Computed values

Sr8Sb5Br (I-4) | HSE06 | calculated Eg: 1.57 eV
Zr4N5 (Cmcm), (100) surface | r2SCAN | surface energy per unit area: 2.52 J/m2
GeHfSi (No. 63) | r2SCAN | shear modulus μ: 88 GPa | Young's modulus: 215 GPa
HgMg2Se2 (No. 158), (10-10) surface plane | r2SCAN+rVV10 | surface energy per unit area: 0.35 J/m2
Nb3Sc2Si4 (No. 92) | r2SCAN | bulk modulus B0: 156 GPa
AlPt8 (No. 139) | r2SCAN | ΔEf: -0.34 eV atom⁻¹
BeGaSiN3 (Cc) | a calculation of effective masses (r2SCAN on HSE06's structure, without spin-orbit coupling) | electron density-of-states effective mass: 0.39 m_0 | density of states effective mass of holes mdh: 2.83 m_0 | mean hole effective mass mh*: 1.79 m_0 | smallest splitting between the lowest and next conduction bands near the conduction band minimum: 0.77 eV | effective electron mass mn* in the direction of lowest mass: 0.37 m_0 | maximum directional electron effective mass: 0.43 m_0
Ca2Mg7As3P3 (P31m) | r2SCAN | net magnetization: 0.00 μB per atom
FH5In3O8Tl (No. 31), element: H | the filling of voids (a learned potential's choice of filling) | hydrogen uptake in atoms per formula unit: 1
As3B14P11 (No. 115) | r2SCAN+rVV10 | volumetric mass density: 3.53 g/cm^3 | E_compound − E_competing phases: 15 meV per atom | cohesive energy: 5.27 eV atom⁻¹
La2O7Pt2 (No. 227) | PBEsol | net magnetization: 0.00 μB per atom
Mn2GaO6 (Pnnm), neutral O vacancy, O-rich | r2SCAN | E_f: 0.29 eV
PdSn2 (No. 64), (100) surface plane | the study of adsorption in HSE06+D4 (starting from r2SCAN's structures) | ΔE_ads of H (HSE06-D4): 0.13 eV | HSE06-D4 adsorption energy of CO: -0.97 eV | E_ads(H) − E_ads(CO) (HSE06+D4): 1.10 eV
LiTa3O8 (P21/c), (102) surface | r2SCAN | surface energy per unit area: 1.14 J/m2
SnNb2O4 (Pmma) | r2SCAN | net magnetization: 0.00 μB per atom
ordered Li2Hg0.25Cd0.75S2 (No. 35) | r2SCAN+rVV10 | ΔEf: -1.13 eV atom⁻¹
LaSbSeSr3Te2 (No. 160) | G₀W₀@r2SCAN (with r2SCAN's spin-orbit coupling added) | calculated direct bandgap Eg,dir (G0W0 with SOC): 1.93 eV | calculated minimum direct gap minus fundamental gap from G0W0 with spin-orbit coupling: 0.50 eV
ordered Ba4AgAsSe1.5S0.5 (No. 115), (112) surface plane | r2SCAN (remark: perhaps lowered by a distortion) | surface energy per unit area: 0.62 J/m2
HfMg3N6O3Ti5 (No. 107) | r2SCAN | volumetric mass density: 5.87 g/cm^3 | E_compound − E_competing phases: 42 meV per atom | cohesive energy: 6.25 eV atom⁻¹ | D(EF): 0.23 per eV per atom
Ba2H2O2Pb4S5 (No. 166) | vdW-DF3-opt2 | vacuum level offset ΔE_vac between the two sides of an isolated layer: 0.00 eV
La3O6Sc (No. 14) | HSE06 | calculated Eg: 5.88 eV
GeS2 (P-3c1) | vdW-DF-cx | energy barrier for interlayer sliding: 0.30 meV Å⁻² | sliding energy barrier (higher value if there are two interlayer gaps): 0.30 meV Å⁻²
molybdenum mononitride (No. 64), slab: large | r2SCAN (remark: −2.63 eV and −1.83 eV on other faces) | r²SCAN adsorption energy of CO: -1.95 eV
O2SSeZr2 (No. 99) | HSE06 | calculated Eg (direct): 1.46 eV
Lu3O7Ta (No. 2) | r2SCAN | ΔEf: -3.66 eV atom⁻¹
TaNi2Te2 (Pnma) | r2SCAN | net magnetization: 0.00 μB per atom
LiSe8Sn4 (No. 216) | r2SCAN | volumetric mass density: 5.42 g/cm^3 | E_compound − E_competing phases: 13 meV per atom | cohesive energy: 3.22 eV atom⁻¹ | D(EF): 0.21 per eV per atom
Ba16Ga6O (No. 5), (301) surface plane | r2SCAN | WF: 2.32 eV
trigonal strontium digermanide, (02-21) surface plane | r2SCAN | WF: 3.56 eV
monoclinic lanthanum tantalate | HSE06 | calculated Eg: 5.07 eV
CaO2Pb (No. 15) | r2SCAN | volumetric mass density: 7.21 g/cm^3 | cohesive energy: 4.76 eV atom⁻¹
HfIr5Ti2 (No. 38), (111) surface plane, sites: 2 | RPA, on RPBE's structures | E_ads^RPA(CO): -2.69 eV